Computed values

Compound, Space group, Case, Theory, Vacuum work function [eV]
zirconium nickel germanide ZrNiGe, #186, "(11-20) face, slab thickness = 8.1 Å", r2SCAN+rVV10, 4.19
Ti3ZnAl intermetallic, #63, "(110) face, slab thickness = 7.6 Å", GGA-PBEsol, 3.71
SrZn2InGa intermetallic, #44, "(010) face, slab thickness = 8.7 Å", GGA-PBEsol, 3.69
Ag3SiTe4(100) surface, #121, slab thickness = 15.4 Å, TM, 4.45
platinum copper germanide Pt2Cu5Ge, #55, "(100) face, slab thickness = 5.2 Å", GGA-PBEsol, 4.65
lithium zinc silicide Li2ZnSi, #216, "(110) face, slab thickness = 6.3 Å", GGA-PBEsol, 3.16
SrPtGa3 intermetallic, #63, "(100) face, slab thickness = 6.3 Å", r2SCAN+SOC, 4.02
CaNi4Sn6 intermetallic, #121, "(001) face, slab thickness = 14.0 Å", r2SCAN+rVV10, 4.48